HSE06 predicts that V_O near the SiO2/polar-face 4H-SiC interface (model 3) (1.1 Å into the amorphous SiO2 from interface 1, the Si face, (0001), of 4H-SiC against SiO2, at a site bonded to 2 Si) (remark: one site in one model; a metastable level; this method missed its lab check) has a (+2/+1) charge transition level above the VBM of 4H-SiC of 0.78 eV, a thermodynamic charge-transition level ε(+2/+1) below the conduction-band minimum of 4H-SiC of 2.35 eV, a thermodynamic transition level ε(+2/+1) relative to the valence band maximum of amorphous SiO2 of 3.34 eV, an E_C − E_t (+2/+1, a-SiO2) of 4.13 eV, a (+1/0) charge transition level above the VBM of 4H-SiC of 0.53 eV and a thermodynamic charge-transition level ε(+1/0) below the conduction-band minimum of 4H-SiC of 2.61 eV.